[harmonic transition-state theory on r2SCAN+rVV10//rev-vdW-DF2] reaction Al(Me-amd)(CH3)2* → Al(CH3)2* + Me-amd* on Al/Cu-terminated θ-CuAl2(101), Me-amd: N,N'-dimethylacetamidinate (remark: the same calculation in rev-vdW-DF2 missed its lab check on barriers): log₁₀ of the forward rate constant k_f (s⁻¹) at 200 °C = 11.6, log₁₀ of the forward rate constant k_f (s⁻¹) at 300 °C = 12.1, log₁₀ of the forward rate constant k_f (s⁻¹) at 400 °C = 12.2, log10 k_b (s⁻¹ per site, unit coverages) at 300 °C = 13.0, log10 of the reactive sticking coefficient at 300 °C = 0.0
[RPBE//r2SCAN+rVV10] GaF₃ (011̄2) with one GaF₃ unit added, reaction GaBr2* + F* + HBr(g) → GaBr3* + HF(g) at the added Ga atom (originally bonded to 6 F), cell area 2.01 nm² (remark: not checked against measurements; a state may be metastable): reaction energy of ligand uptake = -0.09 eV
[optB86b-vdW] monolayer ZrSSe on monolayer ZrSe₂, S-Zr-Se from the bottom, in AbC AbC stacking, stacking listed bottom to top, anions in uppercase, layers strained to a common in-plane lattice constant (remark: not checked against measurements): E_v vs. top-surface vacuum level = -5.663 eV, E_CBM w.r.t. the vacuum above the top surface = -5.392 eV
[finite-field PBEsol] a-SiO₂ (4.1 OH/nm²), those unreacted O-H bonds that were held in place (2 per cell) around the step O-H* + O-SiMe2(NMe2)* → (O)2SiMe2* + HNMe2 (earlier: SiMe2(NMe2)2 binds at O-H and loses NMe2 as HNMe2), simulation cell of 1.5 nm² (remark: not checked against measurements; one small patch, and a learned potential made the glass; each bond is taken as a local mode): total infrared stretching intensity before the reaction step, polarised perpendicular to the surface = 13 km/mol